Calculated properties

PBEsol run on Ag₂MgGeSe₂Te₂ in C2 finished: elastic Debye temperature = 173.8 K
rev-vdW-DF2 run on CdSbAs in P3m1 finished: elastic Debye temperature = 189.3 K
PBEsol run on Mg₂BeZnS₄ in R3m finished: elastic Debye temperature = 373.1 K
PBEsol run on BaAg2HfSe4 in I222 finished: elastic Debye temperature = 134.5 K
HSE06 run on Nb₂Mn in I4/mmm finished: elastic Debye temperature = 458.7 K
PBEsol run on In2Al2PSb3 in R3m finished: elastic Debye temperature = 241.7 K
PBEsol run on CsBaSrO6I in R3 finished: elastic Debye temperature = 256.9 K
PBEsol run on MgCd3S2Se2 in Pm finished: elastic Debye temperature = 211.8 K